Re at the coincidence interface of Cu(111) with Si-terminated 3C-SiC(111), most stable site, one solute atom per 0.72 nm², matched at 13:9 surface cells, rotated by 13.9°, SiC strained by -1.4% and -1.4% | r2SCAN (remark: an idealized interface, with no sites tried inside the SiC) | minimum Re-C distance from the solute: 2.42 angstrom | minimum Re-Si distance from the solute: 2.52 angstrom | minimum Re-Cu distance from the solute: 2.56 angstrom | atoms-in-molecules (AIM) charge of the Re solute atom: -0.11 e | Hirshfeld spin moment of the Re solute: 0.00 Bohr magnetons | rhenium solute atomic volume from Voronoi analysis: 12.5 Å³